{"compound": "rhombohedral CrVO3 (chromium vanadium oxide)", "space_group": "R3c", "method": "r²SCAN+U", "remark": "the magnetic order is undecided", "highest magnetic moment on any atom [Bohr magnetons]": 2.39, "magnetisation μ0M [T]": 0.00, "energy of the lowest non-ferromagnetic order relative to the ferromagnetic state [meV per magnetic atom]": -29}
{"compound": "CuHg3AlO5", "space_group": "P21", "method": "r²SCAN+rVV10", "highest magnetic moment on any atom [Bohr magnetons]": 0.61, "magnetisation μ0M [T]": 0.00, "energy of the lowest non-ferromagnetic order relative to the ferromagnetic state [meV per magnetic atom]": -21}